DFT results

## BN (space group F-43m), S on N's site next to a vacancy of B, charge -1, spin 1/2, about C3v symmetry, nucleus: B with 4 N at 1.55 to 1.57 Å, 6.09 Å from the atom with the most spin, mean of 3 alike
DD-PBE0 on HSE06 geometries results
isotropic ¹¹B hyperfine coupling a: 1.13 MHz
axial ¹¹B hyperfine coupling b (A∥ = a + 2b): 0.34 MHz
quadrupole coupling eQVzz/h of ¹¹B: -0.22 MHz
net spin on the atom (in its Voronoi cell): 0.002 electrons

## GeS2 in non-crystalline form, reaction Ge-S + HCl → Ge-Cl + H-S of one molecule with one Ge-S bond, at one 2.27 Å bond picked as typical, with the attacked Ge bonded to 4 S, and the leaving S to 2 Ge at an angle of 82° to the bond
r2SCAN on r2SCAN+rVV10 geometries results
remark: barely checked against measurements; a learned potential made the glass; probably about 0.2 eV too low, to judge by coupled cluster on molecules; a higher saddle may lie on the way
transition-state energy (relative to the free gas and the empty glass): 1.14 eV
activation barrier (from the molecule's lowest state beside the bond): 1.23 eV

## amorphous ZrF4, reaction Zr* + 4 F* + HBr(g) → Zr vacancy + ZrF3Br(g) + HF(g) at a top Zr atom (originally bonded to 6 F), 1.39 nm² cell
RPBE//r2SCAN+rVV10 results
remark: r2SCAN+rVV10 missed its lab check on which materials etch; one site of one small amorphous model
overall reaction energy per atom removed: 1.57 eV

## Ir(111)-(2×2) with 0.25 ML of O in fcc sites, surface O atom (bonded to H and Ir, and to Si of the adsorbate; 1.1 Å above the adsorbate-free surface's top heavy atom) beside reacted SiH2(NMe2)2 (split into C4H12N2Si (on Ir and O), H (on O) and H (on Ir)), coverage 0.98 per nm²
r2SCAN ΔSCF on r2SCAN+rVV10 geometries results
remark: its lab check passed, but had no case like this; other products may be lower
core-level O 1s binding energy (from the Fermi level, calibrated to one measured line): 531.96 eV

## wurtzite aluminum nitride, Zn–Be complex (Zn_Al–Be_Al), in its lowest form at each charge
DD-r2SCAN results
remark: the pair may not be bound; not checked against measurements
transition level above valence band (-1/-2): 2.28 eV
pressure coefficient of the transition level's height above the valence band (-1/-2): 4 meV/GPa
pressure coefficient of the transition level's depth below the conduction band (-1/-2): 40 meV/GPa

## beta-silicon carbide, substitutional B on the C site, net spin 1 μB at charge 0 and 0 μB at charge -1
HISS + one-dimensional multiphonon theory with HSE06 coupling results
remark: other routes probably dominate; such values missed their lab check badly, and real capture can be far faster
direct multiphonon capture cross-section at 300 K (electron capture at charge 0): 5e-22 cm²

## alpha-alumina, Ag at an interstitial site, net spin 1 μB at charge 0 and 0 μB at charge -1, in a metastable form at charge 0
HSE06 + one-dimensional multiphonon theory results
remark: one charge is never the lowest (negative U); one vibration describes it poorly; near or past the s-wave limit, so it only shows fast capture; such values missed their lab check badly, and real capture can be far faster
direct multiphonon capture cross-section at 300 K (electron capture at charge 0): 2.9e-13 cm²
direct multiphonon capture cross-section at 150 K (electron capture at charge 0): 4.1e-13 cm²
direct multiphonon capture cross-section at 450 K (electron capture at charge 0): 2.4e-13 cm²
direct multiphonon capture coefficient at 300 K (electron capture at charge 0): 5.5e-06 cm³/s
activation energy of the capture cross-section near 300 K (electron capture at charge 0): -0.01 eV

## monoclinic P21/c HfO2 with 6.25% cation-site Ag doping and 4.69% of O sites vacant for charge compensation, stress-free, one quasi-random Hf30Ag2O61 cell
HSE06 on r2SCAN+rVV10 geometries results
remark: not checked against measurements
highest filled level relative to the polar Pca21 phase's (aligned at the anions): 0.11 eV
lowest empty level relative to the polar Pca21 phase's (aligned at the anions): 0.01 eV

## (0001) face of beta-Si3N4 carrying 6.0 NH2 and 6.0 NH groups per square nanometer, etch step (*N)2SnF2 + HF(g) → (*N)SnF3···*NH (HF adding across the Sn-N back bond; once the site has reacted with 1 HF; Sn in place of the reacting Si atom; the site also has a dative bond to *NH2), 1.50 nm² cell
transition-state theory on r2SCAN+rVV10 results
remark: this method missed its lab check on barriers
log10 of the rate of crossing the barrier in s⁻¹ (from the gas at 1 Torr, per free site, 600 °C): 4.8
log10 of the rate constant of crossing the barrier in s⁻¹ (from the adsorbed state, 25 °C): 5.8
log10 of the rate constant of crossing the barrier in s⁻¹ (from the adsorbed state, 250 °C): 8.6
log10 of the rate constant of crossing the barrier in s⁻¹ (from the adsorbed state, 600 °C): 10.2

## monoclinic hafnium oxide, Cu–Zr complex (Cu_i–Zr_Hf), charge 0, spin 1/2, about C1 symmetry, nucleus: Cu with 3 O at 1.95 to 2.19 Å, 1 Zr at 2.55 Å and 3 Hf at 2.63 to 2.74 Å, part of the defect, 2.55 Å from the atom with the most spin
PBEsol on HSE06 geometries results
remark: this charge is never the stable one
net spin on the atom (in its Voronoi cell): 0.240 electrons

## bare NiAl(110), ordered monolayer of the amine C18H39N (R-NH2 → RNH2*, R = octadecyl), 3.46 molecules per nm², 2 per cell
r2SCAN+rVV10 on rev-vdW-DF2 geometries results
remark: this kind of calculation missed its lab check; such changes were mostly too negative
change in work function on coating: -2.59 eV

## amorphous In-Zn oxide (In:Zn = 1:1), O atom (bonded to 2 In and 2 Zn; 2.86 Å from the defect) at an O vacancy with one H 2.0 Å away (charge -1; as H on metal; the missing O was bonded to 1 In and 3 Zn; the metals nearest to the vacant site are In at 1.6 Å, Zn at 1.9 Å, Zn at 2.1 Å, Zn at 2.6 Å and Zn at 3.3 Å)
HSE06 on r2SCAN geometries results
remark: such values missed their lab check; a learned potential made the glass; it may ionize in a larger cell; metals trap two of the electrons, and in HSE06 such forms are almost never as stable as charge +1
quadrupole coupling C_Q of ¹⁷O: 1.25 MHz